Calculated properties

## amorphous SiO2 surface with an OH density of 4.1 nm⁻², reaction Ru(tmm)(CO)3 → Ru(tmm)(CO)2* + CO (Ru(tmm)(CO)3 = tricarbonyl(trimethylenemethane)ruthenium) at a full inhibitor layer of tris(dimethylamino)(methyl)silane (bound by SiMe(NMe2)3 + H* → SiC5H15N2* + C2H7N; 1.4 per nm²), less one molecule per cell,, 1.45 nm² of surface per supercell
r²SCAN+rVV10 results
remark: an unconfirmed saddle; one patch of a glass that a learned potential made; the slab has a lower form
reacting Ru-O distance at the transition state: 2.87 Å
reacting Ru-C distance at the transition state: 2.97 Å